Simulation summary

* BN [P6₃/mmc], layered hexagonal polymorph, sheared along [21̄1̄0] on (0001) planes, other stresses relaxed: optB88-vdW true shear stress (at 12.2% shear strain) 0.35 GPa, true shear stress (at 13.1% shear strain) 0.35 GPa, true shear stress (at 14% shear strain) 0.33 GPa, true shear stress (at 17.5% shear strain) 0.24 GPa
* KTaO₃ [Pm3̄m], cubic perovskite structure, relaxed shear deformation along [11̄0] on (110): PBEsol (remark: past the first instability in r2SCAN) true shear stress (at 1.4% shear strain) 2.64 GPa, true shear stress (at 3.5% shear strain) 6.54 GPa, true shear stress (at 7% shear strain) 12.7 GPa, true shear stress (at 10.5% shear strain) 18.3 GPa, true shear stress (at 14% shear strain) 22.8 GPa, true shear stress (at 17.5% shear strain) 26.4 GPa